{"compound": "Cd3BeS4", "space_group": "I-42m", "system": "neutral S vacancy, S-rich", "method": "r²SCAN", "defect formation energy [eV]": 2.6}